α-alumina (R-3c, No. 167), Va_{O}-F_{O} complex, charge 0, spin 1/2, about C1 symmetry, nucleus: Al with 4 O at 1.84 to 1.97 Å and 1 F at 2.07 Å, 2.62 Å from the atom with the most spin by DD-PBE0 on HSE06 geometries (remark: the sign means little, as η is near 1) → ²⁷Al nuclear quadrupole coupling constant (NQCC) -11.4 MHz
wurtzite aluminum nitride, H_{i}-C_{N} complex, charge -1, spin 1/2, about Cs symmetry, nucleus: Al with 3 N at 1.90 to 1.91 Å and 1 C at 1.91 Å, 2.31 Å from the atom with the most spin, mean of 2 alike by PBEsol on HSE06 geometries (remark: this charge is never the stable one) → ²⁷Al nuclear quadrupole coupling constant (NQCC) -7.76 MHz, N↑ − N↓ in the atom's Voronoi cell 0.011 electrons